DFT results

2-atom Ru cluster on TiN(111), with a full layer of O in the places of the next N, and H on one O in three
functional: r2SCAN+rVV10
remark: an idealized termination; this method missed its lab check; reactions weren't searched for, so a lower one may exist
energy of a form that breaks surface bonds, relative to the lowest intact form: -2.12 eV

W_5 cluster on α-cristobalite SiO2(101) (4.9 NH2/nm²)
functional: r2SCAN+rVV10
remark: the surface is metastable, as it has a lower form; this method missed its lab check; reactions weren't searched for, so a lower one may exist
energy of a form that breaks surface bonds, relative to the lowest intact form: -1.72 eV

supported Pt_4 cluster on bare c-TaN(100) with a distorted substrate
functional: PBEsol
remark: a soft, vacancy-free slab, unlike the real crystal; the same calculation in r2SCAN+rVV10 missed its lab check; reactions weren't searched for, so a lower one may exist
energy of a form that breaks surface bonds, relative to the lowest intact form: -0.89 eV